Computed values

With r2SCAN+rVV10, we obtain for substitutional indium on the silver site in AgCuSn (F4̄3m) (1 in 8) a DOS near E_F (about ±0.4 eV) of 0.350 states/eV per atom.
Calculations on substitutional manganese on the silicon site (next to 3 Ge and 1 Si) in GeSi (Cm) (1 in 18) with AM05 (remark: doubtful: it includes the strain energy of another functional's geometry) yield a ΔE_sub of 2.4 eV.
With r2SCAN+D3(BJ), we obtain for a 2D sheet of INpO (P4/nmm) (3 layers) (remark: doubtful) a workfunction of 3.8 eV.
Calculations on the (110) facet of CoMn₃ (P4/mmm) (3.9 Å film) with HSE06 yield a DOS near E_F (about ±0.2 eV) of 0.352 states/eV per atom, a spin polarization near E_F of -20.72 % and a largest local spin magnetic moment μ_spin of 3.857 μ_B.